LAK on r2SCAN geometries run on amorphous In-Ga-Zn oxide (In:Ga:Zn = 3:2:1), O atom (bonded to 1 In, 1 Ga and 2 Zn; to 1 Ga and 2 Zn without the defect; 3.68 Å from the defect) at an O vacancy (charge 0; the missing O was bonded to 1 In, 1 Ga and 2 Zn; nearest metals Ga at 1.7 Å, Zn at 2.0 Å, In at 2.4 Å, Zn at 2.5 Å and Ga at 3.2 Å) (remark: such values missed their lab check; a learned potential made the glass) finished: ¹⁷O quadrupole coupling constant (C_Q) = 3.38 MHz
LAK on r2SCAN geometries run on amorphous InGaZnO₄ generated with a cooling rate of 270 K/ps, O atom (bonded to 2 In and 1 Ga; 2.49 Å from the defect) at an O vacancy (charge +2; the missing O was bonded to 1 In and 2 Ga; nearest metals Ga at 2.0 Å, In at 2.1 Å, In at 2.8 Å, Ga at 3.0 Å and Ga at 3.1 Å) (remark: such values missed their lab check; a learned potential made the glass) finished: ¹⁷O quadrupole coupling constant (C_Q) = 5.31 MHz